## Ba2In7Ge (P-4m2)
r²SCAN results
volume-specific absorption cross-section σ_abs/V of a small sphere in H₂O (400–700 nm): 13 μm²/μm³
volume-specific absorption cross-section σ_abs/V of a small sphere in H₂O (700–1350 nm): 4.5 μm²/μm³

## YMg2Sn2 (Cmcm)
r²SCAN results
volume-specific absorption cross-section σ_abs/V of a small sphere in H₂O (400–700 nm): 12 μm²/μm³
volume-specific absorption cross-section σ_abs/V of a small sphere in H₂O (700–1350 nm): 4.8 μm²/μm³

## LaCu2GaGe (P4/nmm)
r²SCAN results
volume-specific absorption cross-section σ_abs/V of a small sphere in H₂O (400–700 nm): 19 μm²/μm³
volume-specific absorption cross-section σ_abs/V of a small sphere in H₂O (700–1350 nm): 7.8 μm²/μm³

## Cr2MnCo (Pmmm)
r²SCAN results
volume-specific absorption cross-section σ_abs/V of a small sphere in H₂O (400–700 nm): 8.1 μm²/μm³
volume-specific absorption cross-section σ_abs/V of a small sphere in H₂O (700–1350 nm): 3.7 μm²/μm³

## Ti2MnFePt2Ga2 (P-4m2)
r²SCAN results
volume-specific absorption cross-section σ_abs/V of a small sphere in H₂O (400–700 nm): 12 μm²/μm³
volume-specific absorption cross-section σ_abs/V of a small sphere in H₂O (700–1350 nm): 4.6 μm²/μm³

## Pa2H2SeS (P-3m1)
r²SCAN results
volume-specific absorption cross-section σ_abs/V of a small sphere in H₂O (400–700 nm): 21 μm²/μm³
volume-specific absorption cross-section σ_abs/V of a small sphere in H₂O (700–1350 nm): 9.0 μm²/μm³

## Pt3Sb2 (P-3m1)
r²SCAN results
volume-specific absorption cross-section σ_abs/V of a small sphere in H₂O (400–700 nm): 18 μm²/μm³
volume-specific absorption cross-section σ_abs/V of a small sphere in H₂O (700–1350 nm): 4.2 μm²/μm³

## CaAgZnIn (F-43m)
r²SCAN results
volume-specific absorption cross-section σ_abs/V of a small sphere in H₂O (400–700 nm): 18 μm²/μm³
volume-specific absorption cross-section σ_abs/V of a small sphere in H₂O (700–1350 nm): 3.4 μm²/μm³